Calculated properties

We ran DFT (r2SCAN) on orthorhombic Nb3HfO8 in Cmmm, no. 65 and found that its DOS near E_F (about ±0.4 eV) is 0.463 states/eV per atom. We ran PBE+D3(BJ) on rhombohedral Mo2PS2 in R-3m, no. 166 (P = 1.5 GPa) and found that its unit-cell parameter a is 3.112 angstrom, its length of lattice vector c is 27.57 angstrom, its ρ is 6.184 g/cc, its mean nearest-neighbour (NN) spacing is 2.393 angstrom, its smallest first-neighbour distance of sulfur is 2.354 angstrom and its largest S–ligand distance in the first coordination shell is 2.354 angstrom. We ran EAM (force field) on monoclinic Fe3Co3Pd2Ni4 in Cm, no. 8 and found that its compression modulus is 153 GPa. We ran WC on orthorhombic Ir3Ru2PtSi3 in Amm2, no. 38 (remark: doubtful: it includes the strain energy of another functional's geometry) and found that its formation enthalpy is -0.34 eV atom⁻¹. When Si4C3Ge in Cm (+2.4% shear strain between [100] and [010]) is calculated with DFT (PBEsol), the DOS near E_F (about ±0.2 eV) is 0.146 states/eV per atom. We ran PET-MAD-S 1.6 (machine-learned potential) on rhombohedral Zn6Bi3As in R-3m, no. 166 and found that its formation enthalpy is 0.16 eV atom⁻¹. When trigonal GeSnS3Se in P3m1, no. 156 (-3% equibiaxial strain in (0001)) is calculated with PBE+D3(BJ), the atomic volume is 20.8 Å³ per atom. When cubic Ti4Co7Ge6 in Im-3m, no. 229 (P = 2 GPa) is calculated with DFT (PBEsol), the unit-cell parameter a is 7.535 angstrom, the ρ is 8.073 g/cc, the mean nearest-neighbour (NN) spacing is 2.427 angstrom, the smallest first-neighbour distance of titanium is 2.664 angstrom, the largest Ti–ligand distance in the first coordination shell is 2.705 angstrom and the relative volume variation is -0.993 %.